First-principles data

| Crystal | Space group | Functional | Result |
|---|---|---|---|
| SrNb2O3(PO4)2 | R-3m | r²SCAN | nearest neighbours (P–O) 1.50 Å; nearest neighbours (Nb–O) 1.88 Å; nearest neighbours (Sr–O) 2.73 Å |
| rhombohedral CuNi₃S₈ | R3̄, No. 148 | r²SCAN | nearest neighbours (S–S) 2.06 Å; nearest neighbours (Ni–S) 2.39 Å; nearest neighbours (Cu–S) 2.44 Å |
| monoclinic EuCuScS₃ | P2₁/m, No. 11 | r²SCAN | nearest neighbours (Cu–S) 2.29 Å; nearest neighbours (Sc–S) 2.58 Å; nearest neighbours (Eu–S) 2.92 Å |
| rhombohedral CaYS₂ | R3̄m, No. 166 | r²SCAN | nearest neighbours (Y–S) 2.78 Å; nearest neighbours (Ca–S) 2.81 Å |
| In3Sn4Bi | Pmn21 | r²SCAN | nearest neighbours (Sn–Sn) 3.02 Å; nearest neighbours (In–Sn) 3.03 Å; nearest neighbours (Sn–Bi) 3.12 Å; nearest neighbours (In–Bi) 3.19 Å |
| orthorhombic La₂Zn₃ | Cmcm, No. 63 | r²SCAN | nearest neighbours (Zn–Zn) 2.64 Å; nearest neighbours (La–Zn) 3.17 Å |
| orthorhombic PdI₂Br | Pmmn, No. 59 | r2SCAN+rVV10 | nearest neighbours (Pd–Br) 2.55 Å; nearest neighbours (Pd–I) 2.65 Å |
| tetragonal BaSnTe₂F | P4/nmm, No. 129 | r2SCAN+rVV10 | nearest neighbours (Ba–F) 2.66 Å; nearest neighbours (Sn–Te) 2.81 Å |
| YMg3Pd2 | Immm | r²SCAN | nearest neighbours (Mg–Pd) 2.65 Å; nearest neighbours (Y–Pd) 2.99 Å |
| monoclinic K₂Pd₂UTe₄ | C2/m, No. 12 | r2SCAN+rVV10 | nearest neighbours (Pd–Te) 2.66 Å; nearest neighbours (U–Te) 3.03 Å; nearest neighbours (K–Te) 3.46 Å |
| tetragonal Rh₃IrPt₄ | I4/mmm, No. 139 | r²SCAN | nearest neighbours (Ir–Pt) 2.74 Å; nearest neighbours (Rh–Pt) 2.74 Å |
| trigonal RbPuSnCl₆ | P312, No. 149 | r2SCAN+U | nearest neighbours (Pu–Cl) 2.74 Å; nearest neighbours (Sn–Cl) 2.85 Å; nearest neighbours (Rb–Cl) 3.32 Å |
| Cr2Rh3Zn | Pmmm | r²SCAN | nearest neighbours (Cr–Rh) 2.62 Å; nearest neighbours (Rh–Zn) 2.64 Å |
| RuIrZn | I4mm | r²SCAN | nearest neighbours (Ru–Ir) 2.59 Å; nearest neighbours (Zn–Zn) 2.72 Å |
| Sr3CoNbO7 | Aea2 | r2SCAN+U | nearest neighbours (Co–O) 1.86 Å; nearest neighbours (Nb–O) 1.89 Å; nearest neighbours (Sr–O) 2.34 Å |
| tetragonal FeNi₃ | P4/mmm, No. 123 | r²SCAN | nearest neighbours (Ni–Ni) 2.46 Å; nearest neighbours (Fe–Fe) 2.48 Å |